{"compound": "gas-phase dissociative electron attachment e⁻ + Ru(EtCp)Et(CO) → Ru(EtCp)(CO) + C2H5⁻", "method": "PBE0-D3(BJ)//ωB97X-D3(BJ)", "remark": "not checked against measurements", "thermochemical threshold energy at 0 K [eV]": 3.29}
{"compound": "two-atom system of uncharged Cr and Rb in free space", "system": "lowest-energy state found, with respect to the isolated atoms", "method": "scalar-relativistic LDA", "remark": "not checked against measurements", "interaction energy (0.25 Å apart) [eV]": 9261.3, "interaction energy (0.3 Å apart) [eV]": 6101.8, "interaction energy (0.35 Å apart) [eV]": 4156.4, "interaction energy (0.4 Å apart) [eV]": 2839.3, "interaction energy (0.45 Å apart) [eV]": 2011.5, "interaction energy (0.5 Å apart) [eV]": 1475.1}
{"compound": "IrAl", "space_group": "Pm-3m", "system": "free-standing 0.21 nm thick (110) film, 1 atom thick, at 300 K, current in the [1-10] direction", "method": "PBEsol on rescaled r2SCAN geometries", "remark": "not checked against measurements", "ballistic conductance per width (Fermi level shifted by -0.2 eV) [G₀/nm]": 4.24, "ballistic conductance per width (Fermi level shifted by -0.1 eV) [G₀/nm]": 4.20, "ballistic conductance per width (Fermi level shifted by +0.1 eV) [G₀/nm]": 3.90, "ballistic conductance per width (Fermi level shifted by +0.2 eV) [G₀/nm]": 3.80}
{"compound": "two-atom system of uncharged Ni and Zr in free space", "system": "energetically lowest electronic state obtained", "method": "scalar-relativistic r2SCAN", "energy of the next electron configuration found above the lowest (1.8 Å apart) [eV]": 0.21, "energy of the next electron configuration found above the lowest (2 Å apart) [eV]": 0.18}
{"compound": "adsorbed atomic H on Si-terminated CoSi2(111) precovered with 8.1 × 10¹⁴ Cl atoms/cm²", "system": "surface cell area 1.12 nm²", "method": "optB88-vdW//rev-vdW-DF2", "remark": "the same calculation in rev-vdW-DF2 missed its lab check on clean surfaces; the surface itself rearranges", "formation energy (against H2(g)) [eV]": -0.10, "change in adsorption energy from the clean surface (positive if weaker) [eV]": 0.20}
{"compound": "the reaction Rh(EtCp)* → Rh(cyclo[C(CHCH3)CHCHCHCH])* + H* on Rh(111) precovered with 4.0 N per nm²", "system": "1.01 nm² cell", "method": "rev-vdW-DF2", "remark": "this method missed its lab check on clean surfaces' barriers", "activation barrier from the adsorbed reactant [eV]": 1.03, "reverse activation barrier from the separately adsorbed products [eV]": 0.65}
{"compound": "five-coordinate site of GaF3(01-12)", "system": "ligand transfer F* + SiHCl(CH3)2 → Cl* + SiHF(CH3)2, which hands Cl to a top Ga atom (originally bonded to 5 F), 2.01 nm² surface cell", "method": "r2SCAN+rVV10", "Cl-Ga distance at the transition state (a bond that the reaction forms) [Å]": 2.26, "Si-F distance at the transition state (a bond that the reaction forms) [Å]": 1.96, "Si-Cl distance at the transition state (a bond that the reaction breaks) [Å]": 2.51, "lower bound on the transition state's imaginary frequency [cm-1]": 113}
{"compound": "melt-quenched amorphous InGaZnO4 (quench rate 270 K/ps)", "system": "O atom (bonded to 3 In and 1 Ga; 2.97 Å from the defect) at an O vacancy (charge 0; the missing O was bonded to 2 In, 1 Ga and 1 Zn; nearest metals Ga at 1.6 Å, In at 1.9 Å, Zn at 2.0 Å, In at 2.3 Å and In at 3.6 Å)", "method": "r²SCAN", "remark": "not checked against measurements; a learned potential made the glass; with the core hole its sign may differ", "initial-state O 1s binding-energy shift (relative to its element's mean in the defect-free film) [eV]": -0.06, "initial-state O 1s binding-energy shift (relative to the same atom without the defect) [eV]": -0.02}
{"compound": "gas-phase reaction Ir(thd)(C2H4)2 → Ir(C2H4)2 + thd", "system": "thd: 2,2,6,6-tetramethyl-3,5-heptanedionato", "method": "a collision-limit estimate on r2SCAN-D4//PBE0-D3(BJ)", "remark": "not checked against measurements", "log10 of an upper bound on the high-pressure rate constant in s⁻¹ (200 °C)": -19.4, "log10 of an upper bound on the high-pressure rate constant in s⁻¹ (300 °C)": -12.1, "log10 of an upper bound on the high-pressure rate constant in s⁻¹ (400 °C)": -7.0}
{"compound": "c-BN", "system": "oxygen dopant on a nitrogen site, spin magnetic moments of 1 and 0 μB in charge states 0 and -1, respectively", "method": "HSE06", "remark": "one charge is never the lowest (negative U)", "mass-weighted displacement ΔQ between the charge states (0/-1) [amu^½ Å]": 2.01, "largest displacement of an atom between the charge states (0/-1) [Å]": 0.53}
{"compound": "one Re atom on free-standing pristine monolayer GaS", "method": "RPBE on r2SCAN+rVV10 geometries", "remark": "not checked against measurements; may not be converged; the highest hop lies on one face, not in the crossing", "barrier to pass through the sheet from its deepest site [eV]": 3.72}
{"compound": "electron-induced loss of a singly charged iodine cation from gas-phase AsHI leaving neutral AsH and 2 free electrons", "method": "CCSD(T)//ωB97X-D3(BJ)", "remark": "not checked against measurements", "thermochemical threshold energy at 0 K [eV]": 12.20}
{"compound": "beta-Si3N4", "space_group": "P63/m", "system": "C on Si's site next to a vacancy of N, charge 0, spin 1/2, on the N site with 3 Si at a mean 1.73 Å, about Cs symmetry, nucleus: Si with 4 N at 1.73 to 1.74 Å, 5.17 Å from the atom with the most spin, mean of 2 alike", "method": "r2SCAN on HSE06 geometries", "net spin on the atom (in its Voronoi cell) [electrons]": 0.002}
{"compound": "two-atom system of uncharged Sr and Cs in free space", "system": "lowest-energy spin-unrestricted solution found", "method": "scalar-relativistic MP2", "remark": "unlike r2SCAN's", "net number of unpaired spins (1.5 Å apart)": 1}
{"compound": "the reaction Al(CH3)2Cl2* → Al(CH3)2Cl* + Cl* on Al-terminated RuAl(100)", "method": "RPBE//rev-vdW-DF2", "remark": "the top lies below the separated reactants or products", "activation barrier from the adsorbed reactant [eV]": -0.08}
{"compound": "near-interfacial V_Si center in a SiO2-on-Si(110) stack", "system": "depth 2.9 Å in Si (interface 1), site coordinated by 4 Si", "method": "HSE06", "remark": "one site in one model; this method missed its lab check", "transition level above valence band of Si (0/-1) [eV]": 0.68, "transition level below conduction band of Si (0/-1) [eV]": 0.44, "transition level above valence band of amorphous SiO2 (0/-1) [eV]": 4.22, "transition level below conduction band of amorphous SiO2 (0/-1) [eV]": 3.25}
{"compound": "α-quartz SiO2", "space_group": "P3221", "system": "Cr on Si's site", "method": "HSE06", "distance from the Cr atom to its nearest neighbour, O (charge -2) [Å]": 1.96, "displacement of the Cr atom from the lattice site (charge -2) [Å]": 0.18}
{"compound": "cyclo[CH(SiI3)CHCHCHCH]* ⟶ (Cp)* + SiI3* on TaSi2(10-12) with Si termination", "method": "harmonic transition-state theory on rev-vdW-DF2", "remark": "this method missed its lab check on barriers", "log10 of the forward rate constant in s⁻¹ (200 °C)": 5.5, "log10 of the forward rate constant in s⁻¹ (300 °C)": 7.0, "log10 of the forward rate constant in s⁻¹ (400 °C)": 8.2, "log10 of the backward rate constant in s⁻¹ (300 °C, per site at unit coverages)": -0.8, "log10 of the reaction probability per collision from the gas (300 °C)": -0.6}
{"compound": "C2H6 on unpassivated InP(110)", "system": "molecular adsorbate, areal density 0.68 nm⁻²", "method": "r2SCAN+rVV10", "remark": "this method missed its lab check", "adsorption energy (negative if bound) [eV]": -0.31}
{"compound": "wurtzite Al0.75Sc0.25N with Ca on 2.08% of the cation sites and Zr on 2.08% of the cation sites", "system": "stress-free, one quasi-random Al34Sc12ZrCaN48 cell, uniform polarization reversal through the layered hexagonal structure", "method": "HSE06 on r2SCAN+rVV10 geometries", "remark": "not checked against measurements", "switching barrier [meV per formula unit]": 114.7}
{"compound": "unimolecular decomposition of the isolated LaCl3(OH2) cation to LaCl3 + H2O⁺", "method": "ωB97M-V//ωB97X-D3(BJ)", "remark": "not checked against measurements", "dissociation energy at 0 K [eV]": 3.71}
{"compound": "Al(CH3)2Cl adsorbed on Ru(0001)", "method": "r2SCAN+rVV10//rev-vdW-DF2", "remark": "the same calculation in rev-vdW-DF2 missed its lab check on binding energies; some starts fell apart, so it may be short-lived", "harmonic free energy of adsorption at 10 Pa (200 °C) [eV]": -0.96, "harmonic free energy of adsorption at 10 Pa (300 °C) [eV]": -0.68, "harmonic free energy of adsorption at 10 Pa (400 °C) [eV]": -0.40}
{"compound": "Cu", "space_group": "Fm-3m", "system": "cleavage through a sheet of interstitial H in the (110) plane, 2.77 H atoms/nm² (1 per 4 primitive surface cells), charge-neutral supercell, cleaved between atomic layers 1.26 Å apart", "method": "PBEsol on rescaled r2SCAN geometries", "remark": "not checked against measurements", "change in the rigid work of separation per H atom (from the pure crystal's) [eV]": -0.46, "peak traction (in rigid separation, estimated at r2SCAN's peak opening) [GPa]": 23.0, "relative change in the peak traction (from the pure crystal's, estimated at r2SCAN's peak opening) [%]": -4.2}
{"compound": "GaAs", "system": "carbon dopant on an arsenic site, lowest-energy configuration for each charge state", "method": "HSE06", "change in formation energy at a hydrostatic volume change of -1.5% (charge -1, Fermi level at the valence band top) [meV]": -194, "change in formation energy at a hydrostatic volume change of +1.5% (charge -1, Fermi level at the valence band top) [meV]": 185, "change in formation energy at -2% biaxial strain in the (001) plane (charge -1, Fermi level at the valence band top) [meV]": -382, "change in formation energy at +2% biaxial strain in the (001) plane (charge -1, Fermi level at the valence band top) [meV]": 141, "change in formation energy at -1% strain under uniaxial stress along [110] (charge -1, Fermi level at the valence band top) [meV]": -132, "change in formation energy at +1% strain under uniaxial stress along [110] (charge -1, Fermi level at the valence band top) [meV]": 36}
{"compound": "interstitial O in amorphous In-Ga-Zn oxide (In:Ga:Zn = 5:1:3)", "system": "at a site where it rests at charge 0 as a peroxide ion, with O bonded to Zn at 2.02 Å, Zn at 2.03 Å, In at 2.40 Å, and O bonded to In at 2.13 Å, In at 2.14 Å, Fermi level at the conduction band minimum, against ½O2", "method": "HISS", "remark": "a learned potential made the glass; not checked against measurements, and a related check on crystals missed; one site in one model; includes a lasting rearrangement of the glass", "formation energy (charge -2) [eV]": -1.63}
{"compound": "dissociation of adsorbed C2H5 into CH3CH* and H* on Si-terminated Mo3Si(110)", "method": "rev-vdW-DF2", "C-H distance in the transition state (breaking bond) [Å]": 1.78, "magnitude of the transition state's imaginary frequency (rigid slab) [cm-1]": 826, "net Bader charge on the adsorbate in the transition state [e]": -0.96, "zero-point correction to the forward barrier [eV]": -0.16}
{"compound": "TiN", "space_group": "Fm-3m", "system": "B step (close-packed, with a triangular microfacet) on the N-ended (111) surface, (221) vicinal, 8.6 Å terraces, step height 1 layer, no reconstruction, 2nd-lowest-energy edge termination (PBEsol, midpoint μ), min. CN = 2 at N, N excess 0.33 atoms/period vs bulk + terraces", "method": "PBEsol", "remark": "may include a rearrangement that the flat terrace's cell can't make", "lowering of the step energy by relaxation (per period) [meV]": 153}
{"compound": "the gas-phase reaction Zn(acac)2(PH3) → Zn(acac)2 + PH3", "system": "acac: acetylacetonato", "method": "ωB97M(2)//PBE0-D3(BJ)", "remark": "not checked against measurements; a ligand is only loosely held", "bond dissociation enthalpy at 298 K [kJ/mol]": 10.6}
{"compound": "AlMe2(OiPr) adsorbed on hydroxylated monoclinic ZrO2(-111), with 4.5 bridging OH per nm²", "system": "molecular adsorbate, areal density 0.75 nm⁻²", "method": "r2SCAN+rVV10", "remark": "not checked against measurements; counts from the monomer, though the vapour can be largely dimers; a bond of the surface opens", "adsorption energy (negative if bound) [eV]": -3.15}
{"compound": "third transition state in the aqueous cleavage of the Si-N bond of Si(OH)3-NH2 (a cluster model of silicon nitride) by acid hydrolysis with H3O⁺", "system": "3 further explicit waters, etchant at 1 mol/L, associative path; at this point: Si-N breaks", "method": "ωB97M-V/SMD//B3LYP-D4", "Si-N Wiberg bond order (bond to the leaving group)": 0.20, "intrinsic atomic orbital charge on the central Si [e]": 1.91, "intrinsic atomic orbital charge on the leaving N [e]": -0.83}
{"compound": "zincblende Si0.5Ge0.5", "system": "interstitial platinum atom, chemically ordered alloy, most stable configuration on the diffusion path", "method": "HSE06", "remark": "not checked against measurements", "lowest principal value of the elastic dipole (positive if it expands the crystal) (charge 0) [eV]": 7.6, "middle principal value of the elastic dipole (positive if it expands the crystal) (charge 0) [eV]": 8.2, "highest principal value of the elastic dipole (positive if it expands the crystal) (charge 0) [eV]": 8.2}
{"compound": "amorphous In-Zn-O with In:Zn = 1:5", "system": "O atom (bonded to 2 In and 2 Zn; 2.83 Å from the defect) at an O vacancy holding two H (charge +2; as one H on metal and a hydroxyl; the missing O was bonded to 3 In; nearest metals In at 2.1 Å, In at 2.2 Å, In at 2.9 Å, Zn at 3.5 Å and In at 3.6 Å)", "method": "r²SCAN", "remark": "such values missed their lab check; a learned potential made the glass; the sign means little, as η is near 1", "quadrupole coupling C_Q of ¹⁷O [MHz]": -1.88, "field-gradient asymmetry η": 0.92}